At the PBEsol level, Pt migration by the interstitial mechanism in cubic BAs in F-43m (path: the lowest for long-range travel, charge 0) (remark: not checked against measurements) shows a minimum eigenvalue of ΔP<sub>ij</sub> = P<sub>ij</sub>(saddle) − ⟨P<sub>ij</sub>(ground state)⟩, averaged over orientations, P being the elastic dipole tensor (positive for expansion) of -6.5 eV, a middle eigenvalue of ΔP = P<sub>saddle</sub> − ⟨P<sub>ground</sub> state⟩, with ⟨ ⟩ the average over orientations (positive for lattice expansion) of 9.2 eV and a max. principal value of the migration dipole tensor, transition state minus orientational average of the ground state (> 0 for expansion) of 11.9 eV.
At the PBEsol level, Ar<sub>i</sub> migration in rhombohedral lanthanum aluminium oxide (path: the lowest for long-range travel, charge 0) (remark: rough, as the host's stress is far from linear; a rival form or path lies close; not checked against measurements) shows a minimum eigenvalue of ΔP<sub>ij</sub> = P<sub>ij</sub>(saddle) − ⟨P<sub>ij</sub>(ground state)⟩, averaged over orientations, P being the elastic dipole tensor (positive for expansion) of -5.6 eV, a middle eigenvalue of ΔP = P<sub>saddle</sub> − ⟨P<sub>ground</sub> state⟩, with ⟨ ⟩ the average over orientations (positive for lattice expansion) of 0.0 eV and a max. principal value of the migration dipole tensor, transition state minus orientational average of the ground state (> 0 for expansion) of 16.6 eV.
At the PBEsol level, Ru<sub>i</sub> migration in GaP (gallium monophosphide) (path: the lowest for long-range travel, charge 0) (remark: not checked against measurements) shows a minimum eigenvalue of ΔP<sub>ij</sub> = P<sub>ij</sub>(saddle) − ⟨P<sub>ij</sub>(ground state)⟩, averaged over orientations, P being the elastic dipole tensor (positive for expansion) of 2.8 eV, a middle eigenvalue of ΔP = P<sub>saddle</sub> − ⟨P<sub>ground</sub> state⟩, with ⟨ ⟩ the average over orientations (positive for lattice expansion) of 5.2 eV and a max. principal value of the migration dipole tensor, transition state minus orientational average of the ground state (> 0 for expansion) of 6.1 eV.
According to HSE06, V<sub>O</sub>-mediated S<sub>O</sub> diffusion in α-beryllium monoxide (path: the lowest for long-range travel within one plane, charge +2) (remark: a rival form or path lies close; not checked against measurements) has a minimum eigenvalue of ΔP<sub>ij</sub> = P<sub>ij</sub>(saddle) − ⟨P<sub>ij</sub>(ground state)⟩, averaged over orientations, P being the elastic dipole tensor (positive for expansion) of -8.7 eV, a middle eigenvalue of ΔP = P<sub>saddle</sub> − ⟨P<sub>ground</sub> state⟩, with ⟨ ⟩ the average over orientations (positive for lattice expansion) of 1.6 eV and a max. principal value of the migration dipole tensor, transition state minus orientational average of the ground state (> 0 for expansion) of 11.3 eV.
At the r²SCAN level, Pt<sub>i</sub> migration in zincblende boron nitride (path: the lowest for long-range travel, charge 0) (remark: not checked against measurements) shows a minimum eigenvalue of ΔP<sub>ij</sub> = P<sub>ij</sub>(saddle) − ⟨P<sub>ij</sub>(ground state)⟩, averaged over orientations, P being the elastic dipole tensor (positive for expansion) of -7.2 eV, a middle eigenvalue of ΔP = P<sub>saddle</sub> − ⟨P<sub>ground</sub> state⟩, with ⟨ ⟩ the average over orientations (positive for lattice expansion) of -3.3 eV and a max. principal value of the migration dipole tensor, transition state minus orientational average of the ground state (> 0 for expansion) of 2.4 eV.
At the PBEsol level, Au migration by the interstitial mechanism in rutile GeO2 in P42/mnm (path: the lowest for long-range travel along one line, charge +3) (remark: not checked against measurements) shows a minimum eigenvalue of ΔP<sub>ij</sub> = P<sub>ij</sub>(saddle) − ⟨P<sub>ij</sub>(ground state)⟩, averaged over orientations, P being the elastic dipole tensor (positive for expansion) of -24.1 eV, a middle eigenvalue of ΔP = P<sub>saddle</sub> − ⟨P<sub>ground</sub> state⟩, with ⟨ ⟩ the average over orientations (positive for lattice expansion) of 8.2 eV and a max. principal value of the migration dipole tensor, transition state minus orientational average of the ground state (> 0 for expansion) of 8.2 eV.
According to r²SCAN, La<sub>i</sub> migration in theta-aluminum(III) oxide (path: the lowest for long-range travel along one line, charge +3) (remark: a rival form or path lies close; not checked against measurements) has a minimum eigenvalue of ΔP<sub>ij</sub> = P<sub>ij</sub>(saddle) − ⟨P<sub>ij</sub>(ground state)⟩, averaged over orientations, P being the elastic dipole tensor (positive for expansion) of -5.1 eV, a middle eigenvalue of ΔP = P<sub>saddle</sub> − ⟨P<sub>ground</sub> state⟩, with ⟨ ⟩ the average over orientations (positive for lattice expansion) of 5.7 eV and a max. principal value of the migration dipole tensor, transition state minus orientational average of the ground state (> 0 for expansion) of 21.9 eV.
At the r²SCAN level, V<sub>Ta</sub>-mediated Cr<sub>Ta</sub> diffusion in WC-type tantalum(III) nitride (path: the lowest for long-range travel within one plane) (remark: a doubtful electronic state; not checked against measurements) shows a minimum eigenvalue of ΔP<sub>ij</sub> = P<sub>ij</sub>(saddle) − ⟨P<sub>ij</sub>(ground state)⟩, averaged over orientations, P being the elastic dipole tensor (positive for expansion) of 0.6 eV, a middle eigenvalue of ΔP = P<sub>saddle</sub> − ⟨P<sub>ground</sub> state⟩, with ⟨ ⟩ the average over orientations (positive for lattice expansion) of 4.1 eV and a max. principal value of the migration dipole tensor, transition state minus orientational average of the ground state (> 0 for expansion) of 17.8 eV.
According to HSE06, V<sub>P</sub>-mediated As<sub>P</sub> diffusion in InP (indium monophosphide) (path: the lowest for long-range travel, charge -1) (remark: a rival form or path lies close; the same calculation in r2SCAN missed its lab check) has a minimum eigenvalue of ΔP<sub>ij</sub> = P<sub>ij</sub>(saddle) − ⟨P<sub>ij</sub>(ground state)⟩, averaged over orientations, P being the elastic dipole tensor (positive for expansion) of -5.2 eV, a middle eigenvalue of ΔP = P<sub>saddle</sub> − ⟨P<sub>ground</sub> state⟩, with ⟨ ⟩ the average over orientations (positive for lattice expansion) of 3.1 eV and a max. principal value of the migration dipole tensor, transition state minus orientational average of the ground state (> 0 for expansion) of 11.4 eV.
At the PBEsol level, V<sub>Ni</sub>-mediated Re<sub>Ni</sub> diffusion in Ni (nickel) (path: the lowest for long-range travel) (remark: a rival form or path lies close; the same calculation in RPBE missed its lab check) shows a minimum eigenvalue of ΔP<sub>ij</sub> = P<sub>ij</sub>(saddle) − ⟨P<sub>ij</sub>(ground state)⟩, averaged over orientations, P being the elastic dipole tensor (positive for expansion) of -4.9 eV, a middle eigenvalue of ΔP = P<sub>saddle</sub> − ⟨P<sub>ground</sub> state⟩, with ⟨ ⟩ the average over orientations (positive for lattice expansion) of -1.5 eV and a max. principal value of the migration dipole tensor, transition state minus orientational average of the ground state (> 0 for expansion) of 6.6 eV.
According to HSE06, N<sub>i</sub> migration in rutile tin(IV) oxide in P4<sub>2</sub>/mnm (path: the lowest for long-range travel along one line, charge +3) (remark: not checked against measurements) has a minimum eigenvalue of ΔP<sub>ij</sub> = P<sub>ij</sub>(saddle) − ⟨P<sub>ij</sub>(ground state)⟩, averaged over orientations, P being the elastic dipole tensor (positive for expansion) of -9.7 eV, a middle eigenvalue of ΔP = P<sub>saddle</sub> − ⟨P<sub>ground</sub> state⟩, with ⟨ ⟩ the average over orientations (positive for lattice expansion) of -4.9 eV and a max. principal value of the migration dipole tensor, transition state minus orientational average of the ground state (> 0 for expansion) of 2.8 eV.
According to HSE06, Mo<sub>i</sub> migration in zircon-type ZrSiO<sub>4</sub> (path: the lowest for long-range travel along one line, charge +2) (remark: the supercell may bias an open shell's anisotropy; not checked against measurements) has a minimum eigenvalue of ΔP<sub>ij</sub> = P<sub>ij</sub>(saddle) − ⟨P<sub>ij</sub>(ground state)⟩, averaged over orientations, P being the elastic dipole tensor (positive for expansion) of -3.9 eV, a middle eigenvalue of ΔP = P<sub>saddle</sub> − ⟨P<sub>ground</sub> state⟩, with ⟨ ⟩ the average over orientations (positive for lattice expansion) of 3.5 eV and a max. principal value of the migration dipole tensor, transition state minus orientational average of the ground state (> 0 for expansion) of 9.9 eV.
At the HSE06 level, Cd migration by the vacancy mechanism in MgO in Fm-3m (path: the lowest for long-range travel, on Mg's site, paired with a vacancy of Mg, charge -2) (remark: not checked against measurements) shows a minimum eigenvalue of ΔP<sub>ij</sub> = P<sub>ij</sub>(saddle) − ⟨P<sub>ij</sub>(ground state)⟩, averaged over orientations, P being the elastic dipole tensor (positive for expansion) of -1.0 eV, a middle eigenvalue of ΔP = P<sub>saddle</sub> − ⟨P<sub>ground</sub> state⟩, with ⟨ ⟩ the average over orientations (positive for lattice expansion) of 2.6 eV and a max. principal value of the migration dipole tensor, transition state minus orientational average of the ground state (> 0 for expansion) of 15.6 eV.
At the HSE06 level, N<sub>i</sub> migration in GaAs (gallium monoarsenide) (path: the lowest for long-range travel, charge -1) (remark: the same calculation in r2SCAN missed its lab check) shows a minimum eigenvalue of ΔP<sub>ij</sub> = P<sub>ij</sub>(saddle) − ⟨P<sub>ij</sub>(ground state)⟩, averaged over orientations, P being the elastic dipole tensor (positive for expansion) of -3.4 eV, a middle eigenvalue of ΔP = P<sub>saddle</sub> − ⟨P<sub>ground</sub> state⟩, with ⟨ ⟩ the average over orientations (positive for lattice expansion) of 3.4 eV and a max. principal value of the migration dipole tensor, transition state minus orientational average of the ground state (> 0 for expansion) of 4.8 eV.
At the HSE06 level, Cr<sub>i</sub> migration in sinoite (disilicon dinitride oxide) (path: the lowest for long-range travel along one line, charge +2) (remark: a rival form or path lies close; the supercell may bias an open shell's anisotropy; not checked against measurements) shows a minimum eigenvalue of ΔP<sub>ij</sub> = P<sub>ij</sub>(saddle) − ⟨P<sub>ij</sub>(ground state)⟩, averaged over orientations, P being the elastic dipole tensor (positive for expansion) of -2.7 eV, a middle eigenvalue of ΔP = P<sub>saddle</sub> − ⟨P<sub>ground</sub> state⟩, with ⟨ ⟩ the average over orientations (positive for lattice expansion) of 1.1 eV and a max. principal value of the migration dipole tensor, transition state minus orientational average of the ground state (> 0 for expansion) of 1.1 eV.
At the r²SCAN level, N<sub>i</sub> migration in Cu<sub>2</sub>O (red copper oxide) in Pn-3m (path: the lowest for long-range travel, charge +1) (remark: a rival form or path lies close; the supercell may bias an open shell's anisotropy; not checked against measurements) shows a minimum eigenvalue of ΔP<sub>ij</sub> = P<sub>ij</sub>(saddle) − ⟨P<sub>ij</sub>(ground state)⟩, averaged over orientations, P being the elastic dipole tensor (positive for expansion) of -6.2 eV, a middle eigenvalue of ΔP = P<sub>saddle</sub> − ⟨P<sub>ground</sub> state⟩, with ⟨ ⟩ the average over orientations (positive for lattice expansion) of -3.9 eV and a max. principal value of the migration dipole tensor, transition state minus orientational average of the ground state (> 0 for expansion) of -0.2 eV.